Calculated properties

WSi in P2₁3, spin-orbit: if heavy by Eliashberg theory (on r2SCAN's linear response, with PBEsol's spin-orbit correction) => superconducting temperature by isotropic Eliashberg theory in r2SCAN, with any correction for spin-orbit coupling 9.2 K, superconducting temperature by anisotropic Eliashberg theory in r2SCAN, with any correction for spin-orbit coupling 9.1 K, electron-phonon coupling λ 1.01, logarithmic mean energy of the phonons that couple 13.6 meV, Sommerfeld coefficient γ in r2SCAN, with any correction for spin-orbit coupling 5.01 mJ/(mol K²), London penetration depth without defects in r2SCAN, with any correction for spin-orbit coupling 75 nm